Calculated properties

InGaZnO4 (amorphous), Ga atom (bonded to 4 O; 3.24 Å from the defect) at interstitial H (charge +1; as a hydroxyl; nearest metals In at 2.3 Å, Ga at 2.4 Å, In at 2.5 Å, Ga at 2.6 Å and Ga at 2.9 Å)
functional: HSE06 on r²SCAN geometries
remark: such values missed their lab check; a learned potential made the glass
⁷¹Ga quadrupolar coupling constant C_Q: 16.1 MHz